Within LDA, Zn2AgCa [Fm-3m, #225] is found to have a density of states within about 0.2 eV of the Fermi energy of 0.507 states/eV per atom and a mean carrier speed at the Fermi energy of 6.361 10⁵ m/s.
Within PBE, ReSSe [P-3m1] (+1% biaxial strain in the (0001) plane) is found to have a density of states within about 0.2 eV of the Fermi energy of 0.842 states/eV per atom.
Within PBE, Mg4SrSi3 [P4/mmm, #123] is found to have a density of states within about 0.2 eV of the Fermi energy of 0.184 states/eV per atom.
Within LDA, InAu2 [P6_3/mmc, #194] is found to have a density of states within about 0.2 eV of the Fermi energy of 0.304 states/eV per atom.
Within PBE, Ga2PSb [R3m, #160] is found to have a density of states within about 0.2 eV of the Fermi energy of 0.047 states/eV per atom.
CuMgO2 [P-6m2, #187] was studied in PBEsol+U, where its density of states within about 0.2 eV of the Fermi energy equals 0.349 states/eV per atom and its mean carrier speed at the Fermi energy equals 3.315 10⁵ m/s.
HgSnSeTe [Pmm2, #25] (-3% uniaxial strain parallel to [001]) was studied in r2SCAN, where its density of states within about 0.2 eV of the Fermi energy equals 0.188 states/eV per atom, its mean carrier speed at the Fermi energy equals 7.238 10⁵ m/s, its E(ε) − E(0) equals 1.638 meV per atom and its axial stress under uniaxial loading (tensile positive) equals -0.656 GPa.
Within PBE+U, Ti2GeO [Cmmm, #65] is found to have a density of states within about 0.2 eV of the Fermi energy of 0.393 states/eV per atom and a mean carrier speed at the Fermi energy of 3.404 10⁵ m/s.
TiZrN2 [P4/mmm, #123] was studied in PBEsol, where its density of states within about 0.2 eV of the Fermi energy equals 0.412 states/eV per atom and its mean carrier speed at the Fermi energy equals 7.320 10⁵ m/s.
MoWC [R3m, #160] was studied in optB88-vdW, where its density of states within about 0.2 eV of the Fermi energy equals 0.520 states/eV per atom and its mean carrier speed at the Fermi energy equals 5.545 10⁵ m/s.
Ti2Hf2Si3Ge [Pm, #6] was studied in WC, where its density of states within about 0.2 eV of the Fermi energy equals 0.319 states/eV per atom.
An atomically thin sheet of ReMoS4 (under an in-plane biaxial strain of +1.6%) was studied in PBE, where its density of states within about 0.2 eV of the Fermi energy equals 0.589 states/eV per atom, its E(ε) − E(0) equals 4.352 meV per atom and its average in-plane stress σ2D (+ tensile, − compressive) equals 1.123 N/m.
Mn2SmSi2 [I4/mmm, #139] (-1% biaxial strain parallel to (001)) was studied in LDA, where its density of states within about 0.2 eV of the Fermi energy equals 2.429 states/eV per atom, its spin polarization around the Fermi energy equals 77.38 % and its maximum site-projected spin moment equals 5.377 μB.
Within BLYP, Pd2GeAl [C222] (on the lattice of Pd2GeSi) is found to have a density of states within about 0.2 eV of the Fermi energy of 0.462 states/eV per atom and a mean carrier speed at the Fermi energy of 5.755 10⁵ m/s.
WTi [P2_1/m, #11] (+1% biaxial strain parallel to (001)) was studied in LDA (VWN), where its density of states within about 0.2 eV of the Fermi energy equals 1.188 states/eV per atom and its mean carrier speed at the Fermi energy equals 3.322 10⁵ m/s.
Within PBE, Ni3Si [Pm-3m, #221] (remark: doubtful) is found to have a density of states within about 0.2 eV of the Fermi energy of 0.465 states/eV per atom.
Within PBEsol, CuNi2Co [C2/m, #12] (+2% biaxial strain parallel to (001)) is found to have a density of states within about 0.2 eV of the Fermi energy of 1.105 states/eV per atom, a mean carrier speed at the Fermi energy of 2.533 10⁵ m/s, a spin polarization around the Fermi energy of -68.11 %, a maximum site-projected spin moment of 1.668 μB, an E(ε) − E(0) of 8.131 meV per atom and a half-trace of the in-plane stress tensor (compression negative) of 5.916 GPa.
Within LDA, Ru3MnB2C2 [P-6m2, #187] (remark: doubtful) is found to have a density of states within about 0.2 eV of the Fermi energy of 0.845 states/eV per atom, a spin polarization around the Fermi energy of -3.21 % and a maximum site-projected spin moment of 0.128 μB.
Within r2SCAN, V3Si4As2 [C222] is found to have a density of states within about 0.2 eV of the Fermi energy of 0.370 states/eV per atom.
Within PBE, YLa [P3m1, #156] is found to have a density of states within about 0.2 eV of the Fermi energy of 1.569 states/eV per atom.
Within r2SCAN, RuZrLaKO6 [F-43m, #216] is found to have a density of states within about 0.2 eV of the Fermi energy of 0.227 states/eV per atom, a spin polarization around the Fermi energy of -100 % and a maximum site-projected spin moment of 1.452 μB.
Within PBE, CsCl-type RhIn [Pm-3m] is found to have a density of states within about 0.2 eV of the Fermi energy of 0.582 states/eV per atom and a mean carrier speed at the Fermi energy of 3.746 10⁵ m/s.
Within PBE, SbNi3 [Pmmn, #59] is found to have a density of states within about 0.2 eV of the Fermi energy of 0.717 states/eV per atom.
Within r2SCAN, NbP [P-6m2, #187] (-2.25% biaxial strain parallel to (10-10)) is found to have a density of states within about 0.2 eV of the Fermi energy of 0.273 states/eV per atom, a mean carrier speed at the Fermi energy of 3.454 10⁵ m/s, an E(ε) − E(0) of 19.84 meV per atom and a half-trace of the in-plane stress tensor (compression negative) of -8.623 GPa.